Calculated properties

According to r²SCAN, Al substituting for In near the a-HfO₂/a-In₃GaZn₂O₈ interface (within non-crystalline In₃GaZn₂O₈, 6.9 Å from interface no. 1) (remark: one site in one model; shallow levels aren't counted; includes a wider rearrangement of the stack) has a stable charge state across the a-In₃GaZn₂O₈ band gap of 0.00 e.
At the HISS level, near-interfacial V_O defect containing 2 added F atoms, a-Al₂O₃ on a-In₃GaZn₂O₈ (within non-crystalline In₃GaZn₂O₈, 0.6 Å from interface no. 2) (remark: one site in one model; shallow levels aren't counted) shows a stable charge state across the a-In₃GaZn₂O₈ band gap of 0.00 e.